* GaSeBr [#14]: rev-vdW-DF2 formation energy per atom -0.69 eV/atom
* Rb2LuSi4O10F [P21/m]: r2SCAN formation energy per atom -3.13 eV/atom
* Tl2Ba3N4 [Pnna]: r2SCAN formation energy per atom -0.09 eV/atom
* tantalum dioxide fluoride [#123]: r2SCAN formation energy per atom -3.12 eV/atom
* ThLa2CaAs4 [#123]: r2SCAN formation energy per atom -1.68 eV/atom
* digold sulfide [#57]: r²SCAN+rVV10 formation energy per atom -0.04 eV/atom
* ScRbSe2 [#166]: r²SCAN+rVV10 formation energy per atom -1.87 eV/atom
* TaBaS3 [#194]: vdW-DF-cx formation energy per atom -1.62 eV/atom
* YRh6B4 [P-6m2]: r2SCAN formation energy per atom -0.41 eV/atom
* PdP4S5 [P42/mnm]: r²SCAN+rVV10 formation energy per atom -0.27 eV/atom
* CoP3 [Im-3]: HSE06 formation energy per atom -0.48 eV/atom; vs lab value: formation enthalpy = -204.7 kJ/mol (298 K, relative to white phosphorus)
* Zr2LiS4 [#10]: r2SCAN formation energy per atom -1.79 eV/atom
* LiSr2CuH6 [I4/m], no spin: r²SCAN+rVV10 formation energy per atom -0.51 eV/atom
* ordered SrCd0.5Zn0.5O2 [#8]: r2SCAN formation energy per atom -2.20 eV/atom
* Cr(SH)S [R3m]: r²SCAN+rVV10 formation energy per atom -0.69 eV/atom
* Ti2ZrH4 [#227]: r2SCAN formation energy per atom -0.53 eV/atom